Computed values

## MgAg2TiS4 (I-4), (100) surface, 11.3 Å film
DFT-r2SCAN results
E_vac − E_CBM: 4.74 eV

## Hg3SeTe2 (Imm2), (0 1 0)-oriented surface, 20.3 Å film
DFT-HSE06 results
E_vac − E_CBM: 4.83 eV

## BaMgBiH (P4/nmm), (1 0 0)-oriented surface, 9.4 Å film
DFT-HSE06 results
E_vac − E_CBM: 2.01 eV

## K2CdGeO4 (I-4), (100) surface, 14.7 Å film
DFT-HSE06 results
E_vac − E_CBM: 2.83 eV

## LiLuS2 (I41/amd), (1 0 1)-oriented surface, 9.5 Å film
DFT-r2SCAN results
E_vac − E_CBM: 3.10 eV

## N2S3Cl2 (P21), sheet, 1 layer
HSE03 results
remark: doubtful
E_vac − E_CBM: 4.29 eV

## CaFAt, antimony on the calcium site in a sheet, 1 in 8
HISS results
remark: doubtful
E_vac − E_CBM: 4.09 eV

## ordered Cd0.2Zn0.8S0.4Te0.6 (R3m), (11-20)-oriented surface, 8.3 Å film
DFT-r2SCAN results
E_vac − E_CBM: 3.58 eV

## Cs2PtHgBr6 (I4/mmm), (100) surface, 11.7 Å film
DFT-HSE06 results
E_vac − E_CBM: 4.31 eV

## Sn2HfSiO6 (R3), sheet, 1 layer
DFT-HSE06 results
E_vac − E_CBM: 1.46 eV

## Li3Tl2Br5 (C2/m), (0 1 0)-oriented surface, 4.2 Å film
HISS results
E_vac − E_CBM: 2.25 eV

## Sn2HfF8, neutral tin monovacancy in a sheet, 33-atom cell
r2SCAN+D3(BJ) results
E_vac − E_CBM: 2.86 eV